First-principles data

With r2SCAN+rVV10, we obtain for the reaction H2(g) + CH3* → H* + CH4(g) (exchange with a surface group; the molecule's H atom bonds to the surface group's C atom, and the rest of the molecule stays on the surface) at a surface Ga atom on otherwise clean GaAs(001)-c(4×4)α (a neighbouring As bears H, the dimer is the middle one of its block, 1.28 nm² cell) (remark: not checked against measurements) an adsorption energy before reaction (negative if bound) of -0.04 eV, a reaction energy (from the separated reactants to the separated products) of -0.30 eV, a reaction energy (from the separated reactants to the adsorbed products, before desorption) of -0.47 eV and a desorption energy of the gaseous product of 0.17 eV. With DFT-PBEsol, we obtain for Mn at the coincidence interface of Mo(110) with bcc Ta(110) (one solute atom per 0.63 nm², matched at 9:8 surface cells, rotated by 19.5°, Ta strained by 1.1% and 1.1%) (remark: the same calculation in r2SCAN missed its lab check; an idealized interface, with no sites tried inside the Ta; an atom of the conductor has entered the other material) a Rice-Wang change in the work of separation per solute atom (negative if embrittling) (solute on the Mo fracture surface) of 0.01 eV. With ωB97X-D3(BJ), we obtain for the vapor-phase conversion of Rh(CH2CHCH2)3 and AlI3 into Rh(CH2CHCH2)2I and Al(CH2CHCH2)I2 by exchange of ligands a Rh-C distance (reacting bond in the first reactant) of 2.13 Å, a Rh-C Mayer bond order (reacting bond in the first reactant) of 1.77, a Hirshfeld charge on the Rh in the first reactant of 0.39 e, a Al-I distance (reacting bond in the second reactant) of 2.43 Å, a Al-I Mayer bond order (reacting bond in the second reactant) of 1.29 and a Hirshfeld charge on the Al in the second reactant of 0.35 e. Calculations on P42/nmc ZrO2 containing 6.25 cation% La, 3.12 cation% Si and compensating vacancies on 1.56% of O sites (stress-free, one quasi-random Zr29La2SiO63 cell) with r2SCAN+rVV10 yield a mean Bader charge of La of 2.16 e, a mean Bader charge of Zr of 2.69 e, a mean Bader charge of Si of 3.30 e and a mean Bader charge of O of -1.36 e.